{"compound": "W2IrPtNi2", "space_group": "P4mm, #99", "method": "HSE06", "lowest zone-center optical phonon frequency (negative if imaginary) [cm⁻¹]": 71.73}
{"compound": "Mg3Zn3S5Se", "space_group": "P1", "system": "-1.2% uniaxial strain along [100]", "method": "r2SCAN", "hole effective mass mh* harmonically averaged over directions [m₀]": 0.672, "elastic strain energy [meV per atom]": 0.703, "axial stress under uniaxial loading (tensile positive) [GPa]": -0.834}
{"compound": "SnMo2S2Se4", "space_group": "P3m1, #156", "method": "rev-vdW-DF2", "D(E) averaged from about 0.2 eV below to about 0.2 eV above EF [states/eV per atom]": 0.329}
{"compound": "FeIn4", "space_group": "Im-3m", "system": "spins 120° spiral", "method": "rVV10", "magnetic moment per atom [μ_B/atom]": 0.00}
{"compound": "MnNiGe", "space_group": "P6_3/mmc, #194", "system": "udud magnetic order", "method": "LDA (VWN)", "maximum spin magnetic moment on a single atom [μ_B]": 2.547, "energy difference ΔE with respect to the FM-initialised solution [meV per Mn atom]": 108.0}
{"compound": "Pt2Sn5", "space_group": "R-3m, #166", "method": "PBEsol", "formation energy [eV atom⁻¹]": -0.37}
{"compound": "ordered Hg0.5Mg0.5Se0.5Te0.5", "space_group": "Pmn2_1, #31", "method": "HSE06", "theoretical energy gap [eV]": 1.07}
{"compound": "ordered Zr0.5Ti0.5Te2", "space_group": "P2/m, #10", "method": "r2SCAN+D3(BJ)", "atomic volume [Å^3/atom]": 28.8}
{"compound": "Zr2CrWTa4C8", "space_group": "P-1", "method": "vdW-DF-cx", "theoretical energy gap [eV]": 0.00}
{"compound": "ZrSnS4", "space_group": "C2/m, #12", "method": "rev-vdW-DF2", "formation energy [eV atom⁻¹]": -1.04}
{"compound": "Hf2NiSi2", "space_group": "C2/m", "system": "+1.2% biaxial strain in the (001) plane", "method": "HSE06", "atomic volume [Å^3/atom]": 15.7}
{"compound": "Cu6S5Se", "space_group": "C222", "method": "PET-OMat-S (machine-learned potential)", "remark": "without LO-TO splitting", "highest phonon wavenumber at q = 0 (without LO–TO splitting) [cm⁻¹]": 310}
{"compound": "ordered HgS0.25Se0.5Te0.25", "space_group": "P-4m2, #115", "method": "PBEsol", "remark": "without LO-TO splitting", "highest phonon wavenumber at q = 0 (without LO–TO splitting) [cm⁻¹]": 222}
{"compound": "Co7PtNi2", "space_group": "P3m1", "method": "r2SCAN", "magnetic moment per atom [μ_B/atom]": 1.45}
{"compound": "LaHg2Cd", "space_group": "Fm-3m, #225", "system": "lattice parameters set to LaHg2Tl values", "method": "PET-MAD-S 1.6 (machine-learned potential)", "B0 [GPa]": 46}
{"compound": "Mg3CrO6", "space_group": "R3, #146", "method": "mBJ", "theoretical energy gap [eV]": 1.35}